Calculated properties

formula; space group; functional; remark; V/N [Å^3/atom]
Ca2FeO3Br; P4/nmm, #129; HSE06+D3(BJ); not the ground state; 15
Pb3SnS2Se2; Pmm2, #25; r2SCAN; -; 28
YNi2P2; Fddd, #70; PBEsol; -; 15
Hg5ZnSTe5; P3m1, #156; PBEsol; -; 32